Calculated properties

According to rev-vdW-DF2, the reaction Mo((CH3)3CN)2(N(CH3)2)2(NH3)* → Mo((CH3)3CN)2(N(CH3)2)2* + NH3* on Mo/N-terminated β-Mo2N(001) (remark: this method missed its lab check; the program warned about an electronic state) has an activation energy (E_a) relative to the adsorbed reactant state of 0.51 eV.
At the r²SCAN+rVV10 level, the reaction Ta-O + H2O → Ta-OH + H-O of one molecule with one Ta-O bond in Ta2O5 with an amorphous structure (product structure, from one representative bond of length 2.05 Å between the attacked Ta (bound to 6 O) and the departing O (bound to 3 Ta, at 108° and 124° to the bond)) (remark: a learned potential made the glass; other bonds change too; the attacked bond doesn't fully break) shows an interatomic distance from the attacked Ta center to the leaving-group O of 2.28 Å, a Ta(attacked)–O(molecule) distance of 2.16 Å, a d(O_molecule–H_transferred) of 3.22 Å and a distance between the leaving-group oxygen and the transferring hydrogen of 0.98 Å.
At the rev-vdW-DF2 level, the V_Mo–Vac_Se defect complex in free-standing monolayer 2H-MoSe2 (remark: not checked against measurements) shows a formation energy when neutral (from bcc V, bcc Mo and solid Se) of 2.74 eV.
At the scalar-relativistic r²SCAN level, a free pair of neutral cobalt and bismuth atoms (unrestricted formalism, lowest electronic state obtained) shows a difference between the numbers of majority- and minority-spin electrons at 0.8 Å of 2, a difference between the numbers of majority- and minority-spin electrons at 0.9 Å of 2, a difference between the numbers of majority- and minority-spin electrons at 1 Å of 2, a difference between the numbers of majority- and minority-spin electrons at 1.1 Å of 2, a difference between the numbers of majority- and minority-spin electrons at 1.2 Å of 2 and a difference between the numbers of majority- and minority-spin electrons at 1.3 Å of 2.
At the ωB97M-V//ωB97X-D3(BJ) level, gaseous MoOCl(OMe) (name: chloro(methoxo)oxomolybdenum) shows an energy of the relaxed cation relative to the cation at the neutral geometry of -0.45 eV and a negative-ion energy change on relaxing from the neutral's geometry of -0.13 eV.
At the PBEsol ΔSCF on r²SCAN+rVV10 geometries level, a surface Ge atom (bonded to Cl and 3 Ge; 2.2 Å below the surface's top heavy atom; one of 9 alike) of Cl–Ge(111) (one Ge–Cl bond per top-layer atom) (remark: a 3p hole stands in for the 3d one) shows a Ge 3d5/2 binding energy (referenced to the vacuum level, calibrated to one measured line) of 35.81 eV and a Ge 3d5/2 relative binding energy (substrate line set to zero) of 0.41 eV.
According to scalar-relativistic PBE0, a free pair of neutral phosphorus and ruthenium atoms (most stable electronic state found, E = 0 for the dissociated atoms) (remark: not checked against measurements) has an interaction potential at an internuclear distance of 1.8 Å of -1.993 eV and an interaction potential at an internuclear distance of 2 Å of -2.892 eV.
At the r²SCAN on r²SCAN+rVV10 geometries level, a freestanding ZrO2 membrane with (001) faces and 4 cation layers, derived from the tetragonal P42/nmc polymorph (planes indexed using lattice constants 3.6, 3.6, 5.2 Å, after adsorption of 2 H2O on each face of the 26 Å² cell) (remark: not checked against measurements) shows a polymorph energy of the bulk from which the slab was cut, measured from the monoclinic (P21/c) bulk of 79.8 meV per cation.
According to hybrid DFT (HSE06), an O atom (bonded to 1 C at 1.46 Å and 1 Si at 1.65 Å with an angle of 110°; 0.6 Å into the amorphous SiO2 from the interface at the C face (000-1) of 4H-SiC) in a stack of SiO2/4H-SiC (polar faces, model 3) (remark: one small model of the interface) has a q_IAO(O) in the ground state of -0.66 e.
According to rev-vdW-DF2, the band of the bend of OH bonded to Hf and three Mg (the lower in wavenumber of 2 such; one mode per cell) at the reacting site after the step O-H* + HfCl4 → O-HfCl3* + HCl on hydroxylated MgO(111), with 13.1 bridging OH per nm² (0.9 nm² cell) (remark: such values missed their lab check in r2SCAN+rVV10; the product may have lower forms) has a harmonic normal-mode frequency of 828 cm^-1.
At the PBE0-D3(BJ)/SMD//B3LYP-D4 level, the aqueous cleavage of the Si-O bond of Si(CH3)3-OSiH3 (a cluster model of a low-k organosilicate) by HF with acetic acid (3 further explicit waters, etchant at 1 mol/L, its parts already together, direct path with no adduct) (remark: this method missed its lab check) shows an activation free energy at 25 °C (largest rise from the reactants or any earlier minimum) of 98.0 kJ/mol and a log10 of the Eyring rate constant per bond (s⁻¹) at 25 °C and 1 M preassociated etchant of -4.4.
At the PBEsol on rescaled r²SCAN geometries level, an additional H atom in a-TiSi (averaged over supercells, no ZPE correction) (remark: not checked against measurements; for H in metallic glasses such barriers are mostly above the measured ones; a learned potential made the glass) shows a per-atom permeation barrier relative to gaseous H2 of 0.46 eV and an activation energy for diffusion of 1.11 eV.
At the transition-state theory on optB88-vdW//r²SCAN+rVV10 (no better than guessing on published processes) level, the initial uptake of tetrakis(ethylmethylamido)hafnium after the inhibitor acetylacetone (enol) (100 Pa; a full layer wherever it stays) on uncovered W(110) vs. NH2/NH-terminated amorphous Si3N4 (4.3 and 4.3 per nm² respectively) (partial pressure of the precursor: 10 Pa) (remark: r2SCAN+rVV10 missed its lab check on sticking probabilities; first steps on ideal surfaces, not a film's selectivity; one patch of a glass that a learned potential made; the limits are for a further step that takes 1 s or no time; the slab has a lower form; this approach missed its lab check on selectivity) shows a lower bound on the uptake rate on W(110) relative to that on Si3N4 at 150 °C, as log10 of 42.3, a lower bound on the uptake rate on W(110) relative to that on Si3N4 at 250 °C, as log10 of 33.8, a lower bound on the uptake rate on W(110) relative to that on Si3N4 at 350 °C, as log10 of 28.0, an upper limit of log10(R_W(110)/R_Si3N4) for uptake at 150 °C of 65.8, an upper limit of log10(R_W(110)/R_Si3N4) for uptake at 250 °C of 52.8 and an upper limit of log10(R_W(110)/R_Si3N4) for uptake at 350 °C of 44.0.
At the DFT (r2SCAN) level, a freestanding 0.57-nm-diameter nanowire oriented along the [111] direction of copper (Cu) (Fm-3m, #225) (14 atoms per unit cell) shows an electronic density of states at the Fermi energy, N(E_F) of 0.429 states/(eV atom).
At the LAK on r²SCAN geometries level, an In atom (bonded to 5 O; 3.83 Å from the defect) at interstitial H (charge -1; as H on metal; nearest metals In at 1.8 Å, In at 2.0 Å, In at 2.5 Å, In at 3.3 Å and In at 3.7 Å) in glassy In2O3 (remark: such values missed their lab check, which had only other elements; a learned potential made the glass; usually not the lowest form at this charge) shows a ¹¹⁵In quadrupolar coupling constant C_Q of 104 MHz.
According to HSE06 on r²SCAN+rVV10 geometries, 2H-WSe2:Ta (P63/mmc, 12.5% W-site substitution, [Ta] = 2.0×10²¹ cm⁻³) (layered bulk, neutral dopants in a periodic supercell, undoped r2SCAN+rVV10 lattice parameters, without SOC) (remark: not checked against measurements) has a Ta-projected weight of the conduction-band edge of 2.5 % and a difference in conduction band edge energy between spin channels (minority minus majority) of 0.018 eV.
According to HSE06 on r²SCAN+rVV10 geometries, the 180° polarization domain wall with (100) as its wall plane in ferroelectric tetragonal BaTiO3 (out-of-plane-polarized, biaxial in-plane strain ε_∥ = -1%) (remark: not checked against measurements) has a calculated E_gap (of a single domain, on the supercell's k-mesh) of 3.39 eV, a calculated E_gap (with the walls, on the supercell's k-mesh) of 3.37 eV, an E_VBM − E_VBM(single domain) of 0.00 eV and a ΔE_CBM (vs. single domain) of -0.01 eV.
At the r²SCAN on r²SCAN+rVV10 geometries level, a Br atom (bonded to Br) of intact adsorbed Br2 on (0001) surface of β-Si3N4 with NH2 and NH coverages of 6.0 and 6.0 nm⁻² (coverage 0.67 × 10¹⁴ cm⁻²) shows an initial-state Bader charge of Br (no core hole) of -0.33 e.
According to hybrid DFT (HSE06), an O vacancy in the near-interface region of crystalline monoclinic HfO2(001) on amorphous SiO2 (d = 0.8 Å from interface 2 into the monoclinic HfO2 layer, site with 2 Hf nearest neighbours) (remark: one site in one model) has a M_tot (spin) for charge state +1 of 1 μ_B, a shortest Hf-Hf distance across the vacancy in charge state +1 of 3.77 Å and a largest Hirshfeld-projected spin on any one atom, an Hf atom, charge state +1 of 0.42 μ_B.
According to a collision-limit estimate on CCSD(T)//PBE0-D3(BJ), the gas-phase reaction AuCl(NCMe) → AuCl + MeCN (NCMe: acetonitrile) (remark: not checked against measurements) has an upper-bound log10 k(p→∞) at 200 °C, with k in s⁻¹ of -1.7, an upper-bound log10 k(p→∞) at 300 °C, with k in s⁻¹ of 1.7 and an upper-bound log10 k(p→∞) at 400 °C, with k in s⁻¹ of 4.1.
According to DFT (r2SCAN), the (0001) I2 intrinsic stacking fault in boron nitride (BN) (P63mc, #186) (with a periodicity of 50 Å) (remark: not checked against measurements; a shift away from the gap comes only from the repetition) has a calculated decrease in band gap of -0.043 eV, a ΔE_v relative to the perfect crystal of -0.001 eV and a CBM shift relative to the perfect crystal of 0.043 eV.
According to detailed balance with unit sticking on optB88-vdW//rev-vdW-DF2, Al(N(CH3)2)I2 adsorbed on Al/Sc-terminated Al3Sc(111) (remark: the same calculation in rev-vdW-DF2 missed its lab check on binding energies) has a desorption rate constant at 200 °C, log10(k/s⁻¹) of -7.4, a desorption rate constant at 300 °C, log10(k/s⁻¹) of -3.0 and a desorption rate constant at 400 °C, log10(k/s⁻¹) of 0.0.
At the DFT (r2SCAN) level, an O atom (bonded to 1 In, 1 Ga and 1 Zn; 2.85 Å from the defect) at an O vacancy holding one H (charge +1; as H on metal; the missing O was bonded to 2 In and 2 Zn; nearest metals Zn at 1.7 Å, Zn at 2.0 Å, In at 2.1 Å, In at 3.0 Å and In at 3.5 Å) in amorphous InGaZnO4 cooled from the melt at 270 K/ps (remark: such values missed their lab check; a learned potential made the glass) shows a ¹⁷O quadrupolar coupling constant C_Q of 5.04 MHz and a quadrupolar asymmetry parameter η_Q of 0.61.
According to ωB97M-V without VV10//ωB97X-D3(BJ), gaseous WCl(NH2) (name: amidochlorotungsten) (remark: not checked against measurements; a ground state's spin is unsure) has an average static electronic dipole polarizability of 10.7 Å³.
At the r²SCAN+rVV10 level, the reaction Cl* + SiMe3(NMe2) → NMe2* + SiMe3Cl (SiMe3(NMe2) = (dimethylamino)trimethylsilane) on 2×1-reconstructed Si(100) with both atoms of each dimer terminated by one Cl apiece (in-plane cell area 1.18 nm²) (remark: not checked against measurements) shows a reaction energy to the adsorbed products, relative to the separated reactants of -0.58 eV, a ΔE, separated reactants → separated products of -0.30 eV and a desorption energy of the gaseous by-product of 0.28 eV.
According to optB88-vdW//r²SCAN+rVV10, the reaction OH* + BuSH → SBu* + H2O (BuSH = butanethiol) on low-cristobalite SiO2(101) carrying 4.9 single (non-geminal) silanols per nm² (in-plane cell area 1.63 nm²) (remark: r2SCAN+rVV10 missed its lab check on barriers) has an activation barrier relative to the adsorbed state of 1.57 eV and a transition-state energy relative to the separated reactants of 0.73 eV.
According to LAK on r²SCAN geometries, a Zn atom (neighbours O at 2.00, 2.02 and 2.06 Å; nearest metal Zn at 2.72 Å; 2.1 Å from the defect) at an O vacancy (charge +1; the missing O was bonded to 1 Ga and 3 Zn; nearest metals Zn at 1.8 Å, Zn at 2.1 Å, Zn at 2.3 Å, Ga at 2.7 Å and Zn at 2.9 Å) in a-In–Ga–Zn–O with cation ratio In:Ga:Zn = 1:3:6 (remark: not checked against measurements; a learned potential made the glass; the isotropic part lacks core polarization; this form is never the stable one in HSE06) has an a_iso(⁶⁷Zn) of 299 MHz, a ⁶⁷Zn hyperfine principal value (smallest in magnitude) of 287 MHz, a principal value of A(⁶⁷Zn) with the second-largest magnitude of 289 MHz and a largest-magnitude principal component of the zinc-67 hyperfine interaction of 320 MHz.
According to rev-vdW-DF2 with spin-orbit coupling, AbC AcB-stacked antiparallel bilayer HfS2 (2 GPa pressure applied perpendicular to the layers, first letter is the lowest site, anion sites in capitals) (remark: not checked against measurements) has a site-averaged interlayer electrostatic potential difference φ_upper − φ_lower of 37.8 mV.
According to HSE06+rVV10 on r²SCAN+rVV10 geometries, a single Al atom on unsupported pristine monolayer hexagonal BN at 6% equibiaxial tensile strain (remark: not checked against measurements) has a permeation barrier across the sheet, referenced to the landing site of 2.76 eV.
At the DFT (r2SCAN) level, wurtzite AlN co-doped with Mg (16.7% of cation sites) and Zr (16.7% of cation sites) ((0001) monodomain film, in-plane biaxial strain 0%, a single quasi-random Al32Mg8Zr8N48 configuration) (remark: not checked against measurements) shows a piezoelectric stress coefficient e33 of 2.29 C/m², a piezoelectric stress coefficient e31 of -0.67 C/m², a piezoelectric stress coefficient e15 of -0.29 C/m² and a thin-film piezoelectric stress constant e31,f (clamped) of -1.83 C/m².
According to DFT (r2SCAN), aluminum at a Σ5 coincidence-site-lattice symmetric tilt boundary in fcc Ir, (210) plane and [001] tilt axis (on Ir sites, solute coverage 6.05 atoms/nm²) has a nearest-neighbor Al-Ir distance (shortest) of 2.37 Å, a Q_Bader of solute Al of 2.26 e and an increase in normal expansion over the pure, solute-free grain boundary of -0.17 Å.
At the hybrid DFT (HSE06) level, the Ag_Si defect in 4H-carborundum (P63mc, #186) (lowest-energy structure taken separately for each charge) (remark: the spin is unsure; not checked against measurements) shows a change in charged-state formation energy at E_F = VBM, q = -1, hydrostatic ΔV/V = -1.5% of 201 meV, a change in charged-state formation energy at E_F = VBM, q = -1, hydrostatic ΔV/V = +1.5% of -198 meV, a ΔE_form (-2% biaxial strain, (001) plane, q = -1, E_F at VBM) of 231 meV, a ΔE_form (+2% biaxial strain, (001) plane, q = -1, E_F at VBM) of -442 meV, a ΔE_form (-1% strain, uniaxial stress ∥ [100], q = -1, E_F at VBM, most stable orientation) of -7 meV and a ΔE_form (+1% strain, uniaxial stress ∥ [100], q = -1, E_F at VBM, most stable orientation) of -107 meV.